First-principles data

Crystal, Symmetry, System, Method, Remark, Result
YPd2Ga, Pnma, -, HISS, -, density of states within about 0.4 eV of the Fermi level 0.409 states/eV per atom
BeZnTe2, Pmn21, -, DFT-r2SCAN, -, volume 25.3 Å³/atom
BaPd2Al5, Immm, "(010) surface, 7.3 Å film", DFT-HSE06, -, work function 3.52 eV
Zr5Ru(1 1 0) surface, P4/mmm, 9.2 Å thick, DFT-r2SCAN, -, mean distance to the nearest neighbour 2.872 Å; distance between the film's outermost nuclei 6.891 Å; shortest distance between two atoms 2.690 Å
LaNiO3(0 1 0) surface, C2/c, 10.9 Å thick, DFT-HSE06, doubtful, work function 6.15 eV
Ir4Sb3AsS4, R3, -, TASK, -, hole mass (harmonic mean over directions) 0.460 m_e
MgTaIr2, P4/mmm, -, DFT (LDA), -, density of states within about 0.2 eV of the Fermi level 0.584 states/eV per atom; mean Fermi velocity 5.593 10⁵ m/s
Ge3SiC4, Cm, "(010) surface, 13.0 Å film", DFT-r2SCAN, -, ionization potential 4.94 eV
AgCu6(1 1 0) surface, Immm, 4.2 Å thick, DFT (LDA), doubtful: it includes the strain energy of another functional's geometry, surface energy 1.61 J/m2
LaCu2GaGe, P4/nmm, "Al_Ga defect, doped with 12.5% aluminum", DFT (LDA), -, density of states within about 0.4 eV of the Fermi level 0.404 states/eV per atom
Ti6SnSb2, -, "(10-10)-oriented film, ≈12-Å-thick layer, indices in the ordered crystal's lattice basis", DFT-PBEsol, -, lattice constant a 3.742 Å; lattice constant b 7.166 Å; mean distance to the nearest neighbour 2.729 Å; height between the outermost atoms 10.57 Å
BaAgGaGe2, I-4m2, -, DFT-PBEsol, -, volume 22.3 Å³/atom
wolframite-type MgWO4, P2/c, "(001) surface, 9.9 Å film", DFT (LDA), -, ionization potential 7.48 eV
Ir2PdSn4, R-3m, "Cd substituting for Sn (6-fold site), 1 in 16", DFT-HSE06, -, substitution energy 0.87 eV
B2 FeSi, -, -, PBEsol+DMFT, -, largest lasting moment of a d shell in the paramagnet 0.122 μB; largest instantaneous moment of a d shell 1.553 μB
Rb2KRhCl6, P-3m1, -, DFT-HSE06, -, theoretical widest gap near the Fermi level 3.637 eV; theoretical gap between filled and empty levels 3.637 eV
Ca6GeO8, Fm-3m, "O_i (q = 0) defect, 30-atom supercell, referenced to the pure elements", DFT-PBEsol, -, formation energy 0.42 eV
lizardite (Mg3H4Si2O9), P31m, "nanosheet, 1-layer slab", r2SCAN+D3(BJ), -, formation energy -2.40 eV/atom
Sr2Au2Sb, C2/m, "V_Sb (q = 0) defect, 30-atom supercell, referenced to the pure elements", DFT-PBEsol, doubtful: it relaxed to a cell whose proportions differ from the given one's by over 8%, formation energy 2.07 eV
BaLaPd2As2, P-3m1, "V_Ba (q = 0) defect, 24 atoms/cell", vdW-DF-cx, -, density of states within about 0.4 eV of the Fermi level 0.658 states/eV per atom
RuGa2Al6, P31m, "V_Ga (q = 0) defect, 27 atoms/cell", r2SCAN-L, -, density of states within about 0.4 eV of the Fermi level 0.349 states/eV per atom
Cs4Rb2SbBi, P-6m2, "neutral Rb vacancy (9-fold site), 32-atom cell, from the pure elements", DFT-PBEsol, -, formation energy 1.14 eV
BaBF5, Pmn21, "(100) surface, 5.0 Å film", DFT-r2SCAN, -, surface energy 0.30 J/m2
orthorhombic SiS2, -, "Se_Si defect, on 1 of 12 sublattice sites", rVV10, -, theoretical widest gap near the Fermi level 1.708 eV; theoretical gap between filled and empty levels 1.708 eV